{"compound": "Ni-substituted polar orthorhombic ZrO2 with Ni on 9.38% of cation sites and 4.69% of the O sites vacant to compensate it", "system": "stress-free, one quasi-random Zr29Ni3O61 cell, uniform polarization reversal through the tetragonal structure", "method": "PBEsol", "remark": "not checked against measurements; probably an upper bound", "switching barrier E_b [meV per formula unit]": 17.2}
{"compound": "polar orthorhombic (Pca21) ZrO2 with La on 3.12% of the cation sites and F on 1.56% of the anion sites", "system": "stress-free, one quasi-random Zr31LaO63F cell, uniform polarization reversal with the polar and spacer layers swapping roles", "method": "HSE06 on r2SCAN+rVV10 geometries", "remark": "not checked against measurements", "switching barrier E_b [meV per formula unit]": 44.4}
{"compound": "wurtzite Al0.83Sc0.17N with Y on 12.5% of the cation sites", "system": "stress-free, one quasi-random Al34Sc8Y6N48 cell, uniform polarization reversal through the layered hexagonal structure", "method": "r2SCAN", "remark": "not checked against measurements", "switching barrier E_b [meV per formula unit]": 152.6, "energy of the polarization-reversed state with respect to the starting state, for a fixed dopant arrangement [meV per formula unit]": -0.5}
{"compound": "Ce-doped polar orthorhombic Hf0.5Zr0.5O2 (Pca2₁) with Ce on 6.25% of cation sites", "system": "(001) film at -2% biaxial strain, one quasi-random Hf15Zr15Ce2O64 cell, uniform polarization reversal through the tetragonal structure", "method": "r2SCAN+rVV10", "remark": "not checked against measurements", "switching barrier E_b [meV per formula unit]": 52.0, "energy of the polarization-reversed state with respect to the starting state, for a fixed dopant arrangement [meV per formula unit]": 2.8, "P_s = ΔP/2 along the c axis [μC/cm²]": 57.4}